DFT results

## CNbTa in P-3m1, biaxially strained by -1.5% in the (11-20) plane
PBE results
min. optical phonon freq. at Γ (imag. as negative): 72.88 cm⁻¹

## Ga4Pb in P4/nbm
MACE-MPA-0 (machine-learned potential) results
min. optical phonon freq. at Γ (imag. as negative): 25.24 cm⁻¹

## C in Fd-3m, -2% uniaxial strain along [001]
LCBOP (force field) results
min. optical phonon freq. at Γ (imag. as negative): 987.2 cm⁻¹

## AgAlTe2 in P-3m1, (0001) plane strained biaxially by +3%, remaining dimensions unchanged
PBE results
min. optical phonon freq. at Γ (imag. as negative): 18.68 cm⁻¹

## AsLi2NbO6 in R-3
SevenNet-l3i5 (machine-learned potential) results
min. optical phonon freq. at Γ (imag. as negative): 81.34 cm⁻¹

## In2O3 in R3m
PBEsol results
min. optical phonon freq. at Γ (imag. as negative): 90.83 cm⁻¹

## BiNb in I41md, biaxially strained by +1.6% in the (001) plane
PBE results
min. optical phonon freq. at Γ (imag. as negative): 80.69 cm⁻¹

## B3GaIn2N6 in Cm
PET-MAD-S 1.6 (machine-learned potential) results
min. optical phonon freq. at Γ (imag. as negative): 95.13 cm⁻¹

## PbSi4 in I-4m2
MACE-MPA-0 (machine-learned potential) results
min. optical phonon freq. at Γ (imag. as negative): 40.48 cm⁻¹

## Bi2SeTe2 in R-3m, biaxially strained by -4.5% in the (0001) plane
GFN1-xTB (tight binding) results
min. optical phonon freq. at Γ (imag. as negative): 40.25 cm⁻¹

## B2NP in P3m1
PBEsol results
min. optical phonon freq. at Γ (imag. as negative): 265.9 cm⁻¹

## SSeSn2, two-dimensional structure
WC results
min. optical phonon freq. at Γ (imag. as negative): -53.13 cm⁻¹

## B2 TiRu in Pm-3m, +1.6% biaxial strain in the (110) plane, other dimensions held
SevenNet-l3i5 (machine-learned potential) results
min. optical phonon freq. at Γ (imag. as negative): 115.9 cm⁻¹

## Mn3S4 in Fd-3m
PET-OMat-S (machine-learned potential) results
remark: not the ground state
min. optical phonon freq. at Γ (imag. as negative): 101.2 cm⁻¹

## CdHgSe2 in P-4m2, biaxially strained by -3% in the (001) plane
LDA results
min. optical phonon freq. at Γ (imag. as negative): 21.01 cm⁻¹

## beta-AgI in P63mc
PBEsol results
min. optical phonon freq. at Γ (imag. as negative): 20.32 cm⁻¹